* TaB2 (10-11) (P6/mmm)/CaF2 (110) (Fm-3m): r²SCAN+rVV10 with HSE06 band edges (remark: this method failed a lab check: a barrier's change between two metals on one substrate) φ_Bn 3.03 eV, φ_Bp 6.46 eV
* Hf (10-11) (P6_3/mmc)/Cu3NbSe4 (110) (P-43m): r²SCAN+rVV10 with HSE06 band edges (remark: this method failed a lab check: a barrier's change between two metals on one substrate) φ_Bn 0.82 eV, φ_Bp 1.32 eV
* ScAl3N4 (010) (Cm) [wurtzite (11-20)]/NiPS3 (001) (C2/m) heterojunction: r²SCAN+rVV10 with HSE06 band edges valence band lineup (film measured from the substrate) 0.61 eV, conduction band lineup (film measured from the substrate) 2.66 eV
* Nb3B4 (001) (Immm) deposited on RuSi (110) (P2_13): r²SCAN+rVV10 (remark: this method failed a lab check: work of separation) work per unit area to separate the interface into two free surfaces 4.41 J/m^2